compound  symmetry  system  theory  remark  result
In in place of one Zr atom 1.1 Å below the Si-terminated ZrSi2(021) surface  -  axes c < a < b, In relaxes off the site  rev-vdW-DF2  this method missed its lab check on pure metals  formation energy of substitutional In at the Zr site relative to InH<sub>3</sub>(g) − 3/2 H<sub>2</sub>(g) and Zr(s) 0.53 eV
cubic Sc2O3  Ia-3  Rh on Sc's site, on the 8a site with 6 O neighbours at a mean 2.12 Å, with the pure elements as reservoirs  hybrid DFT (HSE06)  a hybrid suits this metal reservoir poorly; not checked against measurements  formation energy with the Fermi level at midgap 7.23 eV; equilibrium charge state for a mid-gap Fermi level 0.00 e; E<sub>f</sub>(q = +4, E<sub>F</sub> = E<sub>VBM</sub>) 4.75 eV; E<sub>f</sub>(q = +2, E<sub>F</sub> = E<sub>VBM</sub>) 4.84 eV; E<sub>f</sub>(q = +1, E<sub>F</sub> = E<sub>VBM</sub>) 5.57 eV; E<sub>f</sub>(q = 0, E<sub>F</sub> = E<sub>VBM</sub>) 7.23 eV